{"compound": "defect chalcopyrite CdAl2Se4", "method": "r²SCAN", "remark": "doubtful", "hole effective mass (harmonic mean over directions) [m_e]": 1.118}
{"compound": "monoclinic barium cadmium titanium selenide BaCdTiSe4", "space_group": "P21/m", "system": "(100)-plane biaxial strain: -1%", "method": "EV93", "hole effective mass (harmonic mean over directions) [m_e]": 1.222}
{"compound": "triclinic Cu4In2Al2S6TeSe", "space_group": "P1", "system": "at a pressure of 0.5 GPa", "method": "r²SCAN", "hole effective mass (harmonic mean over directions) [m_e]": 0.485}
{"compound": "CuBGeS4", "space_group": "I-4", "method": "HSE", "remark": "doubtful", "hole effective mass (harmonic mean over directions) [m_e]": 0.799}